Si–O–Si(O)(O) dimer capped with HO (left) and CH₃ (right) at +1.5% applied strain; VASP (PBE, initial state); Si 2p shift of the left atom: 0.84 eV; Si 2p shift of the right atom: 1.18 eV
dimer-reconstructed surface with H–Si–Si(O)(O)–OH units; r2SCAN ΔSCF with a full core hole; Si 2p shift of the left atom: 0.47 eV; Si 2p shift of the right atom: 2.70 eV
H₃CO–Si–Si(O)–SH surface dimer under +1% strain; Quantum ESPRESSO (PBE, equivalent core); Si 2p shift of the left atom: 0.75 eV
H–Si(O)(O)–Si–CCH dimer under a strain of −0.5%; VASP (PBE, initial state); Si 2p shift of the left atom: 1.14 eV; Si 2p shift of the right atom: 0.12 eV
H3CO–Si–Si–Br dimers at +1% strain; Quantum ESPRESSO (PBE, equivalent core); Si 2p shift of the left atom: 0.77 eV; Si 2p shift of the right atom: 0.50 eV
H–Si(O)–Si–F dimer; Quantum ESPRESSO (PBE, equivalent core); Si 2p shift of the left atom: 0.53 eV
HO-Si(NH)-CH₂-Si-F dimer structure (ε = +0.5%); VASP (PBE, initial state); Si 2p shift of the left atom: 0.18 eV; Si 2p shift of the right atom: 0.82 eV
Si dimer terminated by H on the left atom and F on the right; r2SCAN ΔSCF with a full core hole; Si 2p shift of the left atom: 0.15 eV
silicon dimer terminated by HO– (left) and –H (right) at a strain of +1%; r2SCAN ΔSCF with a full core hole; Si 2p shift of the left atom: 0.80 eV
Cl–Si(O)–Si–CH3 dimers at +1% strain; Quantum ESPRESSO (PBE, equivalent core); Si 2p shift of the left atom: 1.18 eV